Simulation summary

Q: What does DFT-r2SCAN give for cubic GeTe [Fm-3m]?
A: The calculated smallest valence-to-conduction band gap at the same k-point is 0.189 eV.

Experiment gives unstrained BAs (F-43m) a smallest direct gap of 4.12 eV (298 K, ellipsometry).
Task: estimate the HSE06@PBE result for cubic BAs [F-43m] (-1.6% biaxial strain in the (001) plane).
Answer: calculated smallest valence-to-conduction band gap at the same k-point 3.962 eV